Calculations on Ag incorporated on the Ti sublattice (Ag_Ti) (site 2 of 3) in hexagonal C4HfSiTi6 (P-6m2) (1 of 24 replaced) with r²SCAN+SOC (remark: doubtful: it includes the strain energy of another functional's geometry) yield a substitution energy of 3.2 eV.
With PBEsol, we obtain for the (001) surface of orthorhombic Au3Y (Pmmn) (15.3 Å thick film) a density of states N(E) averaged over approximately E_F ± 0.2 eV of 0.512 states/eV per atom.
With PBEsol, we obtain for tetragonal Co2FeRh (I-4m2) a formation enthalpy of 0.1 eV per atom.
Calculations on the (101) surface of Zn2SiO4 (I-42m) (12.1 Å film) with SCAN (remark: doubtful: it includes the strain energy of another functional's geometry) yield an E_surf of 0.8 J m-2.
With r2SCAN, we obtain for a neutral Ga monovacancy (V_Ga) (next to 8 Al and 4 Ga) in monoclinic Al7Ga5 (C2/m) (Al-rich limit, 36-atom supercell) (remark: doubtful) a ΔE_f of 0.4 eV.
With HSE06, we obtain for the (11-20) surface of rhombohedral AuBa2BrO2 (R-3m) (8.6 Å thick film) a ⟨d_NN⟩ of 2.361 Å, a slab thickness d between the centres of the outermost atoms of 6.734 Å and a smallest interatomic separation of 1.987 Å.
With HSE06, we obtain for the (110) surface of CsCl-type IrSc (11.3 Å thick film) a theoretical energy band gap of 0.0 eV.
Calculations on the (100) surface of CaLa2Pt2 (P4/mbm) (11.9 Å film) with r2SCAN yield a ⟨d_NN⟩ of 2.921 Å, a slab thickness d between the centres of the outermost atoms of 10.55 Å and a smallest interatomic separation of 2.852 Å.
Calculations on Mo4GaGeC2 (P-6m2) with r2SCAN yield an a-axis length of 3.108 Å, a unit-cell edge length c of 12.70 Å, a calculated density of 8.596 g/cm^3, a ⟨d_NN⟩ of 2.269 Å and a smallest interatomic separation of 2.112 Å.
Calculations on monoclinic Ga2InSSeTe (Cm) with optB88-vdW (remark: doubtful: it includes the strain energy of another functional's geometry) yield an InGa2Te2Se–InGa2S2Se mixing energy (Cm endmembers as reference) of 9.524 meV/atom.
With r2SCAN, we obtain for neutral antisite Ti on the Cu sublattice (Ti_Cu) in monoclinic Cu4Hf2Si4Ti (C2/m) (supercell size: 33 atoms) a mean radial displacement of the defect's first coordination shell (positive outward) of 0.077 Å and a maximum change in position of a host atom of 0.197 Å.
With PBEsol, we obtain for Sb substituting for Ge in K3H2GeNO3 (P-1) (1 in 4) a net μ_spin per cell of 1 μ_B and a maximum local spin moment of 0.201 μ_B.